Calculations on the band of the O-H stretch of OH bonded to Hf (the 2nd highest in wavenumber of 3 such; one mode per cell) at the reacting site after the step O-Hf(C5H5)(OH)2* + H2O → O-Hf(OH)3* + CpH (earlier: HfCp(NMe2)3 binds at O-H and loses NMe2 as HNMe2, then H2O replaces the grafted group's NMe2 with OH, releasing HNMe2 (twice)) on (101)-oriented alpha-cristobalite SiO₂ with 4.9 Q3 Si-OH surface sites per nm² (simulation cell of 1.6 nm²) with PBEsol (remark: the product may have lower forms) yield an average length of the stretching bonds of 0.968 Å.